Simulation summary

Si dangling bond back-bonded to two Si and one O near the interface of the HfO₂/SiO₂/Si(001) stack, 0.6 Å into the Si from interface 1, the upper (001) face of Si against SiO2, total charge 0, reaction: Si-Cl + H2O → Si-OH + HCl | r2SCAN+rVV10 + transition-state theory with a kT/h prefactor (remark: one path at one site in one model; the bonds that change differ from those named; not checked against measurements) | log10(kf/s⁻¹) with zero-point energy correction at 125 °C 8.2 | log10(kf/s⁻¹) with zero-point energy correction at 400 °C 10.4 | log10 k_−1 (k_−1 in s⁻¹, reverse step, ZPE-corrected) at 125 °C -26.8 | log10 k_−1 (k_−1 in s⁻¹, reverse step, ZPE-corrected) at 400 °C -10.4
a Si dangling bond (backed by three Si) near the interface of SiO2 on Si(001) (model 3), 0.8 Å into the Si from interface 2, total charge +1, reaction: Si-H + H in a bond of the channel → bare Si + H2 | HSE06 + transition-state theory with a kT/h prefactor (remark: one path at one site in one model; the H2 is bound to the site; the reactants have a lower arrangement; this method missed its lab check) | log10(kf/s⁻¹) with zero-point energy correction at 125 °C 3.1 | log10(kf/s⁻¹) with zero-point energy correction at 400 °C 7.4
near-interface trivalent carbon defect (C in place of a top-layer Si, bound to three C) in model 4 of the polar-face SiO₂/4H-SiC stack, 0.9 Å into the 4H-SiC from interface 1, the Si face, (0001), of 4H-SiC against SiO2, total charge 0, reaction: C• + HCl → C-Cl + H | HISS + transition-state theory with a kT/h prefactor (remark: one path at one site in one model; not checked against measurements) | log10(kf/s⁻¹) with zero-point energy correction at 125 °C -4.0 | log10(kf/s⁻¹) with zero-point energy correction at 400 °C 3.1 | log10 k_−1 (k_−1 in s⁻¹, reverse step, ZPE-corrected) at 125 °C 8.8 | log10 k_−1 (k_−1 in s⁻¹, reverse step, ZPE-corrected) at 400 °C 10.7
oxygen vacancy (V_O) close to the interface between amorphous SiO₂ and amorphous InGaZnO₄, 0.7 Å into the amorphous InGaZnO4 from interface 2, total charge +1, reaction: H in the O vacancy → the vacancy + H on a nearby anion | HISS + transition-state theory with a kT/h prefactor (remark: one path at one site in one model; the reactants have a lower arrangement; not checked against measurements) | log10(kf/s⁻¹) with zero-point energy correction at 125 °C -5.9 | log10(kf/s⁻¹) with zero-point energy correction at 400 °C 2.0
a Si dangling bond (backed by three O) near the interface of SiO2 on Si0.75Ge0.25(110) strained to Si, 4.3 Å into the amorphous SiO2 from interface 2, total charge 0, reaction: Si• + H2O → Si-OH + H | HSE06 + transition-state theory with a kT/h prefactor (remark: one path at one site in one model; an end point may not be fully relaxed; not checked against measurements) | log10(kf/s⁻¹) with zero-point energy correction at 125 °C 9.9 | log10(kf/s⁻¹) with zero-point energy correction at 400 °C 11.4 | log10 k_−1 (k_−1 in s⁻¹, reverse step, ZPE-corrected) at 125 °C -0.9 | log10 k_−1 (k_−1 in s⁻¹, reverse step, ZPE-corrected) at 400 °C 5.0